DFT results

At the PBEsol level, BiSr4Sb (space group Cmmm, #65) shows an energy relative to the I4mm order of 0.265 meV/atom.

According to LDA, ScYN2 (space group C2/m, #12) has a lattice constant a of 17.02 Å, a lattice constant b of 3.280 Å, a lattice constant c of 5.693 Å, a density of 5.382 g/cm³, a mean distance to the nearest neighbour of 2.278 Å and a β of the conventional cell of 109.5 °.

According to LDA+SOC, Al2GaP3 (space group Cmc2_1, #36) (Cmc21 order with 33% unlike pairs) has a theoretical band gap of 1.63 eV.

At the PET-MAD-S 1.6 (machine-learned potential) level, LaAlO3 (lanthanum aluminum oxide) (space group I4/mcm, #140) (-3% uniaxial strain along [001]) (remark: without LO-TO splitting) shows a top optical phonon of 808 cm-1.

At the PET-OMat-S+D3(BJ) (machine-learned potential) level, ordered InP0.8As0.2 (space group Imm2, #44) shows a volume of 26.1 Å³/atom.

According to PBEsol, ordered Na0.5Li0.5AsSe2 (space group Cm, #8) has a hole mass (harmonic mean over directions) of 0.432 m_e.

According to PBE, T-La2CuO4 (space group I4/mmm) (+3% biaxial strain in the (001) plane, other dimensions held) has a mean distance to the nearest neighbour of 2.152 Å, a shortest distance from Cu to its first shell of neighbours of 1.967 Å and a longest distance from Cu to its first shell of neighbours of 1.967 Å.

At the GLLB-SC level, SnHf3S8 (space group P-3m1, #164) (+3% biaxial strain in the (0001) plane) shows a hole mass (harmonic mean over directions) of 0.746 m_e.